Compound, Symmetry, Functional, Calculated lowest direct band-gap energy E_dir [eV], experimental value
4H-SnSe2, P63mc, PBE+D3(BJ), 0.548, "SnSe2 (CdI2 type, P-3m1): smallest direct gap 1.97 eV (single crystal, 77 K, allowed direct transitions, optical absorption edge)"